Simulation summary

At the WC+SOC level, Hg$_{In}$ in Zn-In compound ZnIn$_2$ in Fm$\bar{3}$m, no. 225 (sublattice concentration 1/16) (remark: doubtful) shows a density of states within about 0.4 eV of the Fermi level of 0.351 states/eV per atom.
According to DFT (PBEsol), Y$_6$GeP$_2$Se$_3$ in P$\bar{1}$, no. 2 (remark: doubtful: it relaxed to a cell whose proportions differ from the given one's by over 8%) has a density of states within about 0.4 eV of the Fermi level of 0.283 states/eV per atom.
According to hybrid DFT (HSE06), As$_{Bi}$ in Sc$_4$BiS$_2$ (scandium bismuth sulfide) in P2$_1$/m, no. 11 (sublattice concentration 1/4) has a density of states within about 0.4 eV of the Fermi level of 0.401 states/eV per atom.
At the hybrid DFT (HSE06) level, a neutral Ag vacancy (next to 6 Ag, 4 Au and 2 Pt) in PtAuAg2 in Pmm2 (32-atom cell) shows a density of states within about 0.4 eV of the Fermi level of 0.270 states/eV per atom.
According to hybrid DFT (HSE06), neutral Vac$_{Co}$ (site 2 of 3) in Co-Pd compound Co$_7$Pd in P$\bar{6}$m2, no. 187 (supercell of 24 atoms) has a density of states within about 0.4 eV of the Fermi level of 0.289 states/eV per atom, a spin polarisation near the Fermi level of -36.77 %, a net spin moment of the cell of 40.34 μB and a largest spin moment on one atom of 2.179 μB.
According to r²SCAN+SOC, kotulskite (palladium monotelluride) has a density of states within about 0.4 eV of the Fermi level of 0.497 states/eV per atom.
At the DFT (PBEsol) level, Cd$_{Al}$ (site 1 of 3) in Ag-Al compound AgAl$_5$ in P4/mmm, no. 123 (sublattice concentration 1/20) shows a density of states within about 0.4 eV of the Fermi level of 0.392 states/eV per atom.
At the MS0 level, a neutral W vacancy in WNi6Ga in P4/mmm (32-atom cell) shows a density of states within about 0.4 eV of the Fermi level of 0.687 states/eV per atom.
At the hybrid DFT (HSE06) level, the Rh-Pt-Ni compound RhPt$_2$Ni$_5$ in I4/mmm, no. 139 shows a density of states within about 0.4 eV of the Fermi level of 0.389 states/eV per atom, a spin polarisation near the Fermi level of -38.35 % and a largest spin moment on one atom of 1.242 μB.
At the DFT-LDA level, Sn$_{Ir}$ in Ba$_2$IrO$_4$ (barium iridium oxide) in I4/mmm, no. 139 (sublattice concentration 1/5) shows a density of states within about 0.4 eV of the Fermi level of 0.397 states/eV per atom.
At the r²SCAN+rVV10 level, Zn$_{Ge}$ in Cu2Sb-type manganese aluminum germanide in P4/nmm, no. 129 (sublattice concentration 1/8) shows a density of states within about 0.4 eV of the Fermi level of 0.333 states/eV per atom, a spin polarisation near the Fermi level of 7.79 %, a net spin moment of the cell of 17.38 μB and a largest spin moment on one atom of 2.439 μB.
According to DFT (PBEsol), neutral Vac$_{Mg}$ (site 4 of 7) in Mg-Ni-Sn compound Mg$_{14}$NiSn in Amm2, no. 38 (supercell of 32 atoms) has a density of states within about 0.4 eV of the Fermi level of 0.407 states/eV per atom.
At the DFT (PBEsol) level, Se$_{N}$ in hexagonal tricobalt nitride (sublattice concentration 1/6) shows a density of states within about 0.4 eV of the Fermi level of 1.275 states/eV per atom, a spin polarisation near the Fermi level of -47.59 %, a net spin moment of the cell of 15.85 μB and a largest spin moment on one atom of 0.943 μB.
At the hybrid DFT (HSE06) level, Ga$_{Co}$ in W-Mo-Ru-Co compound WMoRu$_5$Co in Amm2, no. 38 (sublattice concentration 1/4) shows a density of states within about 0.4 eV of the Fermi level of 0.518 states/eV per atom.
According to GFN1-xTB (tight binding), B substituting for C (site 1 of 3) in SnSi5C3Ge3 in Pmm2 (1 in 12) has a density of states within about 0.4 eV of the Fermi level of 0.152 states/eV per atom.
According to DFT (r2SCAN), the Ti-Rh compound Ti$_2$Rh in Cmcm, no. 63 has a density of states within about 0.4 eV of the Fermi level of 0.863 states/eV per atom.